| compound | case | functional | remark | stable charge with the Fermi level at the VBM of Si0.5Ge0.5 [e] | stable charge with the Fermi level at the CBM of Si0.5Ge0.5 [e] |
|---|---|---|---|---|---|
| N on Ge's site with added H near the interface of pseudomorphic Si0.5Ge0.5 on Si(001) | 3.1 Å into the Si0.5Ge0.5 from interface 1 | r²SCAN | one site in one model; shallow levels aren't counted; the passivant doesn't stay bonded at the defect | 0.00 | -1 |
| interstitial H near the SiO₂/Si₀.₅Ge₀.₅(001) interface, with Si₀.₅Ge₀.₅ strained to match Si | distance to interface 1 = 0.6 Å, in a-SiO₂, CN(Si) = 2 at q = +1, CN(Si) = 1 at q = -1 | HISS | one site in one model; shallow levels aren't counted; its rebonding leaves an atom further out short of a bond | 1 | -1 |